Relaxed structures from a DFT study of interstitial Na at the perfect screw dislocation in CdTe (F-43m)

They can include metastable forms and reference structures, such as a clean host or a free molecule. Learned potentials proposed many of the starting structures, and made any amorphous part.

The defect in the dipole's cell (Cd288NaTe288, charge +1), relaxed in r2SCAN:
577
Lattice="24.4714 -22.6404 2.3182 23.7863 22.6404 -2.3204 0 0 18.5481" pbc="T T T"
Te 14.293 10.798 -1.07
Cd 33.042 11.858 -0.895
Cd 30.343 8.101 -0.803
Cd 16.969 11.721 -0.756
Te 19.644 7.01 -0.719
Te 27.68 7.123 -0.657
Te 30.358 10.93 -0.714
Te 16.961 14.552 -0.666
Cd 22.308 7.988 -0.63
Te 22.32 10.824 -0.612
Cd 24.985 11.8 -0.597
Cd 19.622 15.525 -0.458
Cd 27.641 15.608 -0.5
Te 24.977 14.633 -0.434
Te 27.586 18.436 -0.214
Te 19.577 18.349 -0.136
Cd 22.23 19.333 -0.11
Te 2.286 -0.458 0.247
Cd 45.166 0.437 0.348
Cd 4.943 0.516 0.298
Cd 14.453 -3.307 0.491
Te 42.503 -0.546 0.481
Te 10.302 -0.436 0.523
Te 4.904 3.343 0.565
Cd 39.771 4.202 0.793
Cd 7.569 4.288 0.766
Te 7.571 7.125 0.824
Cd 37.152 0.412 0.873
Te 36.335 -4.307 0.952
Te 37.089 3.251 1.025
Te 39.741 7.039 0.985
Cd 10.255 8.014 1.102
Cd 34.39 8.049 1.241
Cd 36.208 -7.112 1.338
Te 12.951 3.243 1.308
Cd 12.963 11.677 1.256
Cd 11.924 -6.957 1.421
Cd 12.923 0.407 1.413
Te 15.626 7 1.386
Te 34.377 10.886 1.399
Cd 31.679 4.344 1.51
Te 31.695 7.167 1.499
Te 9.254 -7.944 1.624
Cd 15.637 4.162 1.553
Cd 18.3 7.946 1.588
Te 18.311 10.781 1.566
Cd 29.001 11.852 1.618
Te 11.934 -4.123 1.739
Te 34.425 -0.297 1.651
Te 20.993 3.254 1.743
Te 29.026 3.357 1.731
Te 23.661 7.068 1.691
Cd 26.325 8.045 1.664
Te 26.336 10.878 1.713
Cd 20.976 11.755 1.707
Cd 23.653 4.236 1.793
Te 28.999 14.684 1.799
Te 18.351 -0.57 1.859
Te 20.965 14.587 1.854
Cd 23.627 15.564 1.896
Cd 6.461 -3.228 1.992
Te 26.383 -0.46 2.044
Cd 21.003 0.424 1.976
Cd 29.025 0.537 1.954
Cd 26.232 19.372 2.131
Cd 38.731 -3.41 2.22
Cd 34.277 -3.038 2.187
Te 23.575 18.39 2.189
Te 23.857 -4.266 2.475
Cd 18.515 -3.351 2.524
Cd 26.498 -3.269 2.467
Te 31.806 -4.208 2.59
Te 46.532 -0.496 2.639
Te 6.288 -0.438 2.599
Cd 0.935 0.481 2.586
Cd 24.012 -18.408 2.849
Cd 23.941 -7.091 2.797
Te 15.866 -4.3 2.816
Cd 8.933 0.536 2.846
Te 21.343 -19.372 2.916
Te 21.283 -8.06 2.868
Te 29.354 -7.978 2.873
Cd 41.125 0.382 2.853
Te 24.005 -15.572 2.978
Cd 26.674 -14.614 2.989
Te 26.678 -11.772 2.964
Cd 21.3 -10.894 2.996
Cd 32.037 -7.056 3.008
Cd 18.635 -14.673 3.102
Cd 29.347 -10.824 3.055
Cd 15.924 -7.118 3.12
Te 38.472 -0.642 3.109
Te 41.101 3.227 3.086
Te 8.924 3.359 3.095
Te 18.629 -11.837 3.162
Te 34.725 -11.779 3.274
Cd 38.407 8.016 3.328
Cd 35.751 4.238 3.376
Te 11.601 7.05 3.445
Cd 13.264 -10.806 3.518
Te 35.73 7.076 3.533
Te 37.483 -8.13 3.602
Cd 11.6 4.207 3.593
Te 14.305 10.766 3.598
Te 13.257 -7.968 3.696
Cd 14.293 7.932 3.698
Cd 33.041 11.857 3.74
Te 33.045 3.422 3.808
Cd 30.342 8.099 3.829
Te 14.307 -0.658 3.856
Te 16.969 3.194 3.895
Te 19.643 7.009 3.917
Te 30.356 10.929 3.92
Cd 16.978 11.702 3.887
Cd 40.145 -7.144 3.989
Cd 7.891 -7.017 3.969
Cd 33.006 0.614 3.99
Cd 19.632 4.172 4.046
Cd 27.668 4.291 4.048
Te 27.679 7.121 3.977
Cd 22.307 7.988 4.006
Te 22.32 10.824 4.024
Cd 24.985 11.801 4.039
Te 16.987 14.53 4
Cd 16.952 0.349 4.133
Te 25.01 3.309 4.118
Cd 27.642 15.61 4.136
Cd 10.465 -3.175 4.186
Te 24.979 14.634 4.201
Cd 19.637 15.518 4.19
Te 7.822 -4.179 4.274
Te 22.374 -0.508 4.32
Te 30.386 -0.417 4.284
Cd 25.023 0.483 4.345
Te 27.585 18.438 4.426
Te 40.097 -4.358 4.479
Cd 42.726 -3.349 4.529
Te 19.593 18.342 4.513
Cd 22.241 19.334 4.533
Te 27.839 -4.232 4.811
Cd 22.509 -3.315 4.774
Te 19.863 -4.303 4.856
Cd 30.454 -3.195 4.885
Te 2.288 -0.456 4.884
Cd 4.944 0.518 4.935
Cd 45.169 0.436 4.988
Te 25.31 -8.02 5.119
Cd 14.452 -3.308 5.128
Te 42.511 -0.553 5.123
Te 25.365 -19.33 5.157
Cd 28.03 -18.364 5.205
Cd 19.938 -7.124 5.184
Cd 27.974 -7.059 5.17
Te 10.301 -0.437 5.16
Te 4.906 3.346 5.202
Cd 19.988 -18.451 5.254
Te 28.029 -15.527 5.31
Cd 22.65 -14.655 5.302
Te 22.653 -11.817 5.311
Cd 25.319 -10.857 5.277
Te 36.271 -4.224 5.344
Te 19.979 -15.612 5.407
Cd 30.7 -14.576 5.449
Te 30.715 -11.733 5.383
Te 17.274 -8.064 5.431
Te 33.432 -7.946 5.355
Cd 39.771 4.204 5.432
Cd 7.57 4.292 5.402
Cd 17.283 -10.897 5.491
Cd 37.149 0.412 5.512
Te 7.575 7.129 5.46
Cd 33.397 -10.797 5.569
Te 39.743 7.041 5.622
Te 37.09 3.253 5.659
Cd 10.262 8.018 5.738
Te 14.602 -11.787 5.808
Cd 36.112 -6.987 5.824
Te 12.95 3.242 5.945
Cd 34.389 8.051 5.875
Cd 12.95 11.759 5.869
Te 15.636 6.983 6.032
Te 34.377 10.888 6.035
Cd 11.922 -6.958 6.057
Cd 12.922 0.406 6.05
Cd 31.676 4.347 6.136
Te 31.694 7.171 6.131
Cd 15.64 4.146 6.195
Cd 18.306 7.939 6.23
Te 18.319 10.773 6.212
Te 9.252 -7.945 6.26
Te 34.417 -0.284 6.284
Te 23.66 7.068 6.328
Cd 26.324 8.045 6.299
Te 26.336 10.878 6.35
Cd 20.982 11.749 6.347
Cd 29.001 11.855 6.252
Te 11.934 -4.124 6.375
Te 20.993 3.254 6.38
Te 29.023 3.365 6.367
Cd 23.653 4.236 6.427
Te 28.998 14.686 6.436
Te 18.349 -0.567 6.497
Te 20.983 14.581 6.498
Cd 23.64 15.565 6.536
Cd 6.461 -3.226 6.63
Cd 21.003 0.424 6.611
Cd 29.021 0.545 6.585
Cd 34.257 -3.046 6.723
Te 26.382 -0.459 6.68
Te 23.575 18.39 6.835
Cd 26.232 19.372 6.772
Cd 38.532 -3.433 6.859
Te 23.849 -4.267 7.111
Cd 26.488 -3.269 7.102
Te 31.805 -4.215 7.226
Cd 18.515 -3.349 7.159
Te 6.288 -0.436 7.236
Cd 0.938 0.482 7.224
Te 46.537 -0.495 7.278
Cd 23.953 -7.092 7.426
Cd 24.013 -18.408 7.486
Te 21.291 -8.059 7.503
Te 29.343 -7.98 7.506
Te 15.866 -4.299 7.453
Cd 41.118 0.373 7.484
Cd 8.934 0.539 7.483
Te 21.345 -19.373 7.554
Te 24.004 -15.572 7.615
Cd 26.673 -14.613 7.626
Te 26.678 -11.773 7.6
Cd 21.302 -10.892 7.631
Cd 32.028 -7.071 7.628
Cd 18.637 -14.671 7.739
Cd 29.348 -10.824 7.684
Te 41.099 3.221 7.722
Te 8.926 3.362 7.732
Te 18.631 -11.835 7.799
Cd 15.922 -7.117 7.756
Te 38.46 -0.639 7.753
Te 34.733 -11.777 7.908
Cd 35.75 4.243 8.005
Cd 38.408 8.019 7.964
Te 37.439 -8.05 8.123
Te 11.603 7.055 8.083
Cd 13.264 -10.805 8.154
Cd 11.601 4.211 8.229
Te 35.729 7.081 8.168
Te 14.303 10.783 8.198
Te 13.256 -7.967 8.332
Cd 14.293 7.946 8.322
Te 33.041 3.439 8.44
Cd 33.042 11.86 8.376
Te 14.308 -0.658 8.493
Te 16.971 3.194 8.542
Cd 30.34 8.107 8.459
Cd 16.973 11.716 8.518
Cd 40.103 -7.133 8.609
Cd 7.89 -7.016 8.605
Cd 32.994 0.634 8.605
Te 19.647 7.007 8.561
Te 27.679 7.125 8.613
Cd 22.311 7.985 8.646
Te 30.356 10.935 8.555
Te 16.987 14.547 8.61
Cd 19.636 4.17 8.686
Cd 27.666 4.295 8.684
Te 22.323 10.821 8.667
Cd 24.988 11.799 8.678
Cd 10.467 -3.173 8.823
Cd 16.954 0.349 8.774
Te 25.009 3.312 8.754
Te 24.98 14.632 8.845
Cd 19.642 15.524 8.817
Cd 27.644 15.608 8.776
Te 7.824 -4.178 8.911
Te 30.381 -0.411 8.917
Te 22.372 -0.508 8.956
Cd 25.02 0.486 8.978
Te 40.066 -4.337 9.061
Te 19.564 18.346 9.146
Te 27.589 18.436 9.063
Cd 42.707 -3.346 9.151
Cd 22.218 19.332 9.169
Te 27.832 -4.231 9.447
Cd 22.503 -3.315 9.41
Te 19.86 -4.303 9.492
Cd 30.443 -3.192 9.499
Te 2.289 -0.456 9.523
Cd 45.168 0.435 9.623
Cd 4.945 0.518 9.573
Te 25.367 -19.329 9.794
Cd 28.032 -18.364 9.842
Te 25.309 -8.02 9.757
Cd 19.936 -7.124 9.814
Cd 27.974 -7.059 9.802
Cd 14.454 -3.307 9.765
Te 42.508 -0.551 9.757
Te 10.302 -0.434 9.797
Te 4.907 3.346 9.839
Cd 19.985 -18.453 9.89
Te 28.029 -15.527 9.947
Cd 22.65 -14.657 9.939
Te 22.652 -11.818 9.948
Cd 25.319 -10.858 9.91
Te 19.979 -15.614 10.044
Te 30.713 -11.734 10.018
Te 33.418 -7.955 9.993
Te 36.26 -4.212 9.963
Cd 7.572 4.292 10.04
Cd 30.7 -14.577 10.083
Cd 17.283 -10.895 10.127
Te 17.273 -8.063 10.065
Cd 37.15 0.432 10.131
Cd 39.773 4.207 10.065
Te 7.575 7.129 10.095
Cd 33.397 -10.807 10.196
Te 37.087 3.269 10.295
Te 39.743 7.044 10.258
Te 14.602 -11.785 10.445
Cd 36.092 -6.985 10.378
Cd 10.261 8.017 10.375
Cd 34.391 8.056 10.51
Cd 12.961 11.713 10.493
Te 12.952 3.246 10.581
Cd 11.923 -6.956 10.694
Cd 12.924 0.41 10.687
Te 15.626 7.006 10.669
Te 34.378 10.892 10.671
Cd 15.637 4.166 10.832
Cd 31.667 4.369 10.762
Te 31.692 7.188 10.766
Te 18.311 10.782 10.845
Te 9.253 -7.942 10.897
Te 34.408 -0.245 10.906
Cd 18.302 7.946 10.866
Cd 26.328 8.045 10.938
Cd 29.004 11.851 10.893
Te 11.935 -4.122 11.012
Te 20.996 3.253 11.02
Te 29.022 3.368 11.003
Te 23.664 7.067 10.968
Te 26.338 10.878 10.989
Cd 20.978 11.753 10.983
Te 18.352 -0.569 11.136
Cd 23.657 4.234 11.068
Te 20.965 14.585 11.138
Te 29.001 14.683 11.075
Cd 34.207 -3.002 11.249
Cd 29.014 0.548 11.214
Cd 23.628 15.561 11.175
Cd 6.464 -3.226 11.268
Te 26.377 -0.455 11.316
Cd 21.005 0.423 11.251
Cd 38.556 -3.434 11.442
Cd 26.23 19.371 11.405
Te 23.573 18.388 11.462
Te 23.845 -4.266 11.748
Cd 26.481 -3.264 11.733
Te 31.802 -4.215 11.849
Cd 18.516 -3.351 11.799
Te 46.531 -0.497 11.916
Te 6.29 -0.436 11.874
Cd 0.934 0.479 11.861
Cd 24.012 -18.408 12.123
Te 21.281 -8.06 12.137
Te 29.349 -7.978 12.143
Cd 23.938 -7.092 12.054
Te 15.867 -4.298 12.091
Cd 41.115 0.375 12.116
Cd 8.935 0.54 12.12
Te 21.344 -19.374 12.19
Te 26.677 -11.773 12.236
Te 24.005 -15.572 12.252
Cd 26.674 -14.614 12.262
Cd 21.3 -10.894 12.267
Cd 29.346 -10.825 12.317
Cd 32.036 -7.07 12.267
Cd 18.637 -14.671 12.375
Te 18.629 -11.836 12.435
Cd 15.925 -7.116 12.393
Te 38.456 -0.644 12.366
Te 41.096 3.222 12.358
Te 8.927 3.364 12.37
Te 34.731 -11.775 12.546
Te 37.503 -8.085 12.64
Cd 35.753 4.255 12.643
Cd 38.411 8.023 12.6
Te 11.604 7.057 12.719
Cd 13.265 -10.802 12.791
Te 35.731 7.091 12.806
Cd 11.603 4.212 12.866
Te 14.288 10.81 12.856
Te 13.258 -7.964 12.97
Cd 14.287 7.967 12.965
Cd 33.043 11.858 13.015
Te 14.308 -0.656 13.13
Te 33.033 3.479 13.071
Cd 30.345 8.1 13.108
Cd 40.147 -7.117 13.238
Cd 7.893 -7.016 13.243
Cd 32.965 0.684 13.204
Te 16.97 3.197 13.173
Te 19.646 7.01 13.194
Te 30.359 10.93 13.197
Cd 16.971 11.718 13.154
Cd 19.635 4.173 13.322
Cd 27.669 4.296 13.324
Te 27.681 7.125 13.254
Cd 22.31 7.987 13.281
Te 22.321 10.823 13.301
Cd 24.986 11.799 13.315
Te 16.957 14.551 13.265
Cd 16.953 0.352 13.409
Te 25.013 3.311 13.395
Cd 27.643 15.608 13.412
Te 7.825 -4.178 13.549
Cd 10.467 -3.173 13.46
Te 24.978 14.632 13.479
Cd 19.62 15.522 13.462
Te 22.375 -0.508 13.596
Te 30.377 -0.406 13.552
Cd 25.022 0.486 13.621
Te 40.023 -4.326 13.699
Te 27.586 18.436 13.698
Cd 42.676 -3.346 13.789
Te 19.571 18.348 13.764
Cd 22.226 19.332 13.798
Te 19.863 -4.303 14.132
Te 27.822 -4.226 14.084
Cd 22.507 -3.314 14.052
Cd 30.428 -3.192 14.107
Te 2.288 -0.458 14.159
Cd 4.944 0.518 14.209
Cd 45.16 0.43 14.261
Te 25.364 -19.331 14.431
Te 25.285 -8.025 14.389
Cd 27.937 -7.054 14.403
Cd 14.454 -3.306 14.403
Te 42.496 -0.551 14.394
Te 10.303 -0.435 14.434
Cd 19.983 -18.455 14.526
Cd 28.03 -18.366 14.479
Cd 25.314 -10.864 14.545
Cd 19.939 -7.124 14.455
Te 4.906 3.345 14.476
Te 28.028 -15.529 14.584
Cd 22.647 -14.66 14.575
Te 22.647 -11.821 14.584
Te 33.431 -7.956 14.649
Te 19.977 -15.616 14.68
Cd 30.701 -14.582 14.72
Te 30.71 -11.736 14.653
Te 17.275 -8.062 14.704
Te 36.22 -4.302 14.733
Cd 37.183 0.44 14.742
Cd 39.775 4.211 14.702
Cd 7.571 4.292 14.677
Te 7.574 7.13 14.735
Cd 17.285 -10.894 14.764
Cd 33.397 -10.825 14.841
Cd 36.212 -7.167 14.895
Te 37.088 3.273 14.93
Te 39.744 7.046 14.896
Cd 10.263 8.008 15.016
Te 14.603 -11.782 15.082
Cd 12.947 11.771 15.148
Te 12.951 3.246 15.219
Cd 34.391 8.053 15.152
Cd 11.924 -6.956 15.332
Cd 12.924 0.41 15.324
Te 15.629 7.002 15.298
Te 34.378 10.889 15.311
Cd 31.678 4.35 15.429
Te 31.696 7.173 15.414
Te 9.254 -7.943 15.535
Te 34.403 -0.152 15.51
Cd 15.637 4.162 15.465
Cd 18.303 7.948 15.501
Te 18.309 10.784 15.48
Cd 29.003 11.852 15.53
Te 11.935 -4.122 15.65
Te 29.024 3.367 15.645
Te 23.662 7.068 15.604
Cd 26.327 8.045 15.577
Te 26.337 10.878 15.626
Cd 20.976 11.752 15.618
Cd 34.086 -2.858 15.664
Te 20.995 3.254 15.656
Cd 23.655 4.236 15.704
Te 28.999 14.683 15.711
Te 18.351 -0.568 15.771
Te 20.967 14.585 15.769
Cd 23.629 15.563 15.808
Cd 6.462 -3.227 15.904
Cd 21.004 0.424 15.888
Cd 29.018 0.55 15.858
Te 26.382 -0.458 15.957
Cd 26.228 19.37 16.041
Cd 38.559 -3.406 16.106
Te 23.57 18.39 16.097
Te 23.851 -4.265 16.389
Cd 18.515 -3.35 16.436
Cd 26.488 -3.266 16.391
Te 31.805 -4.249 16.474
Te 6.289 -0.437 16.511
Cd 0.934 0.48 16.497
Te 46.531 -0.498 16.551
Cd 23.945 -7.089 16.703
Te 15.867 -4.298 16.728
Te 21.338 -19.379 16.828
Cd 24.007 -18.416 16.76
Te 21.286 -8.059 16.778
Te 29.236 -8.019 16.779
Cd 41.106 0.37 16.757
Cd 8.934 0.538 16.757
Te 23.996 -15.58 16.889
Cd 26.665 -14.629 16.9
Te 26.658 -11.788 16.875
Cd 21.301 -10.893 16.906
Cd 31.881 -7.19 16.881
Cd 18.638 -14.67 17.013
Cd 29.332 -10.873 16.961
Cd 15.925 -7.117 17.031
Te 38.438 -0.634 17.007
Te 41.093 3.219 16.995
Te 8.926 3.362 17.006
Te 18.63 -11.835 17.073
Te 34.737 -11.781 17.183
Cd 38.407 8.017 17.239
Na 34.774 -5.669 17.267
Cd 35.753 4.24 17.291
Cd 13.265 -10.804 17.429
Te 37.39 -8.02 17.409
Te 11.604 7.053 17.36
Te 35.729 7.077 17.445
Cd 11.602 4.208 17.505
Te 13.258 -7.966 17.607
Cd 14.29 7.957 17.593
Te 33.046 3.422 17.727
Te 14.307 -0.657 17.767
Te 16.969 3.196 17.808
Cd 40.085 -7.119 17.883
Cd 7.892 -7.017 17.88
Cd 32.989 0.614 17.925
Cd 16.952 0.351 18.045
Te 25.01 3.311 18.031
Cd 19.633 4.173 17.957
Cd 27.667 4.294 17.966
Cd 10.466 -3.174 18.097
Te 7.824 -4.179 18.185
Te 22.375 -0.508 18.232
Te 30.379 -0.425 18.188
Te 40.075 -4.318 18.321
Cd 25.023 0.486 18.259
Cd 42.725 -3.336 18.42
Te 27.855 -4.23 18.721
Cd 22.506 -3.315 18.691
Te 19.863 -4.304 18.768
Cd 30.477 -3.198 18.783
Te 25.293 -8.022 19.037
Te 25.365 -19.331 19.068
Cd 28.031 -18.365 19.116
Cd 19.938 -7.125 19.093
Cd 27.948 -7.049 19.118
Cd 19.98 -18.456 19.164
Te 28.03 -15.527 19.221
Cd 22.646 -14.659 19.215
Te 22.648 -11.821 19.223
Cd 25.315 -10.861 19.191
Te 19.976 -15.617 19.318
Te 30.715 -11.73 19.297
Te 17.274 -8.064 19.341
Te 33.431 -7.934 19.257
Cd 30.703 -14.577 19.36
Cd 17.283 -10.897 19.402
Cd 33.404 -10.815 19.469
Te 14.601 -11.787 19.719
